PtPdCu6 in P4/mmm, neutral Pd-on-Pt antisite, 32-atom cell, from the pure elements; MS-B86bl (remark: doubtful: it includes the strain energy of another functional's geometry); defect formation energy: 0.15 eV
tetragonal LiO in P4$_{2}$/mnm, No. 136, neutral H in an interstitial position, Li-rich limit, 32-atom supercell; r²SCAN (remark: doubtful); defect formation energy: -0.54 eV
La4RhPd in P4/mcc, neutral Pd vacancy, 24-atom cell, from the pure elements; PBEsol; defect formation energy: 1.74 eV
orthorhombic SrYCuS$_{3}$ in Cmcm, No. 63, neutral vacant Y site, pure-element reservoirs, 36-atom supercell; r²SCAN; defect formation energy: 8.42 eV
tetragonal Pt$_{5}$SiBi in P4/mmm, No. 123, neutral Pt on the Bi site, pure-element reservoirs, 28-atom supercell; PBEsol; defect formation energy: 0.15 eV
tetragonal ordered AlP$_{0.2}$Sb$_{0.8}$ in I$\bar{4}$, No. 82, neutral Sb on the P site, pure-element reservoirs, 40-atom supercell; vdW-DF-cx (remark: doubtful: it includes the strain energy of another functional's geometry); defect formation energy: 1.01 eV
Sr3Ti2SnO9 in P-3m1, neutral Ti-on-Sr antisite (site 1 of 2), 30-atom cell, from the pure elements; PET-OMat-S (machine-learned potential) (remark: doubtful: the cell's symmetry or starting geometry may have kept it from a lower structure); defect formation energy: 4.05 eV
orthorhombic Sr$_{5}$Pd$_{2}$Ag in Fmmm, No. 69, neutral vacant Sr site (3-fold site), pure-element reservoirs, 32-atom supercell; optB88-vdW (remark: doubtful: it includes the strain energy of another functional's geometry); defect formation energy: 1.52 eV